r2SCAN predicts that the Sn2Ir2Ca(110) surface [P4/nmm] (6.5 Å film) has a D(E) averaged from about 0.2 eV below to about 0.2 eV above EF of 0.490 states/eV per atom.
HSE06 gives WSnS2Se2 [Cm] (remark: doubtful: it includes the strain energy of another functional's geometry) a formation energy of -0.2 eV per atom.
r2SCAN predicts that a substitutional hafnium impurity at the titanium site (site 1 of 2) in Ag3Ti4 [I4/mmm] (1 in 20) has a lattice parameter a of 2.922 angstrom, a cell length c of 28.30 angstrom, a ⟨dNN⟩ (dopant site, 12-fold coordination) of 2.923 angstrom and a relative change in volume per atom of 0.903 %.
BEEF-vdW gives C substituting for N in Ti2InN [R3m] (1 in 7) (remark: doubtful: the average over energy may be far from the value at the Fermi level itself, and can even change the other way) a D(E) averaged from about 0.4 eV below to about 0.4 eV above EF of 0.542 states/eV per atom.
r²SCAN+rVV10 predicts that the (110) surface of CoNiZnGe [F-43m] (4.0 Å film) has a net magnetization of 0.5 μB per atom.
PET-OMAD-S (machine-learned potential) predicts that Sc4BiSbS2 [C2/c] has a formation energy of -1.3 eV per atom.
HSE06 predicts that the GaCu2AgSc4(10-10) surface [R-3m] (5.4 Å film) has a work function φ of 3.5 eV.
r2SCAN predicts that a substitutional arsenic impurity at the selenium site in Zn3CdS3Se [Pmm2] (1 in 4) (remark: doubtful) has a net spin magnetization integrated over the cell of 0.263 μB and a maximum site-projected spin moment of 0.062 μB.